Simulation summary

compound	symmetry	system	method	remark	result
monoclinic Lu2BiAsO8	C2, monoclinic	-2.4% biaxial strain parallel to (001)	r²SCAN	-	energy relative to the unstrained cell 11.84 meV/atom; mean in-plane stress, positive in tension -6.804 GPa
cubic CuAlGe	F-43m, cubic	-	GGA-PBEsol	-	elastic constant C44 16.85 GPa; Poisson's ratio (Hill average) 0.441; longitudinal speed of sound in a polycrystal 4.429 km/s; transverse speed of sound in a polycrystal 1.444 km/s; elastic Debye temperature 192.1 K
Lu2HfZrN2O4	C2	-	HSE	-	calculated smallest direct gap 4.194 eV
cubic TiNbMoRu	F-43m, cubic	-	SevenNet-l3i5 (machine-learned potential)	-	formation energy -0.36 eV per atom
tetragonal NbPt2	I4/mmm, tetragonal	-	HSE	-	density of states within about 0.2 eV of the Fermi level 0.341 states/eV per atom; mean Fermi velocity 6.159 10⁵ m/s
monoclinic InAl4As2Sb3	Cm, monoclinic	uniaxial [010] strain of +1%	PET-OMAD-S+D3(BJ) (machine-learned potential)	-	energy relative to the unstrained cell 0.577 meV/atom; uniaxial stress, positive in tension 0.715 GPa
monoclinic Cs2Rb3KAt6	Cm, monoclinic	-	PBE0	doubtful: it includes the strain energy of another functional's geometry	energy of mixing from CsK2At3 and CsRb2At3 in the P-3m1 structure 0.854 meV/atom
tetragonal GdIr2Ga2	I4/mmm, tetragonal	uniaxial [001] strain of +2%	PET-OMat-S (machine-learned potential)	-	volume 18.4 Å³ per atom
KGaGeSe2S2	C2	-	HSE	-	longitudinal speed of sound in a polycrystal 3.360 km/s; transverse speed of sound in a polycrystal 1.902 km/s; elastic Debye temperature 206.6 K
tetragonal Cd3ZnIn2	P4/mmm, tetragonal	-	PET-OMat-S (machine-learned potential)	doubtful: it relaxed to a cell whose proportions differ from the given one's by over 8%	volume 23.4 Å³ per atom
orthorhombic CoB	Pnma, orthorhombic	-	BEEF-vdW	-	lowest optical phonon at the zone centre (negative if imaginary) 201.0 cm⁻¹
tetragonal MgAg2SiS4	I-4, tetragonal	-	GGA-PBEsol	-	volume 21.0 Å³ per atom
orthorhombic CaZn2SiGe	Cmcm, orthorhombic	-	DFT-LDA	-	volume 17.6 Å³ per atom
trigonal BaLuO6Br	P312, trigonal	-	B3LYP	-	calculated band gap 3.17 eV
trigonal SnGe6Si	P3m1, trigonal	0.5 GPa	N12	without LO-TO splitting	highest zone-center phonon 364 cm⁻¹
hexagonal CsLaTe2	P63/mmc, hexagonal	-	GGA-PBEsol	-	static dielectric constant 12.6